| crystal | symmetry | case | theory | ΔE_sub [eV] |
|---|---|---|---|---|
| cubic Ni4MnSc | F-43m, No. 216 | Cu on the Ni site (Cu_{Ni}), 1 of 16 replaced | MACE-MPA-0 (machine-learned potential) | 0.26 |
| rhombohedral Mg2SeTe | R3m, No. 160 | Bi on the Se site (Bi_{Se}), 1 of 16 replaced | PET-OMat-S (machine-learned potential) | 2.98 |
| In2S3 | R-3c | Cu substituting for In, 1 in 12 | r2SCAN+rVV10 | 2.76 |
| In2Ga4AsSb5 | P3m1 | Bi substituting for Sb (site 3 of 5), 1 in 15 | DFT-r2SCAN | 0.49 |
| tetragonal Al2Ni | I4/mmm, No. 139 | Zn on the Al site (Zn_{Al}) (10-fold site), 1 of 20 replaced | DFT-PBEsol | 0.85 |
| cubic Sn2La6NO | Fm-3m, No. 225 | Bi on the Sn site (Bi_{Sn}), 1 of 8 replaced | DFT-PBEsol | 0.04 |
| AuSbTe2 | Cmmm | I substituting for Te, 1 in 16 | PET-MAD-S 1.6 (machine-learned potential) | 0.37 |
| Cs3RbCu2P2 | Pm | As substituting for P (10-fold site), 1 in 8 | DFT-r2SCAN | -0.11 |